First-principles data

perovskite BaZrO₃ supercell of 8 formula units with 1 Zr replaced by In and another 1 by Ta, lowest-energy configuration found, zero stress, space group P1̄, pseudocubic axes with a ≤ b ≤ c by PBEsol on r2SCAN+rVV10 geometries (remark: not checked against measurements; its symmetry isn't settled) => avg. Ta Born effective charge (BEC, aa component) 7.23 e, ⟨Z*bb⟩ of Ta 7.23 e, average c-axis Born charge of tantalum 6.57 e, avg. In Born effective charge (BEC, aa component) 3.83 e, ⟨Z*bb⟩ of In 3.83 e, average c-axis Born charge of indium 4.02 e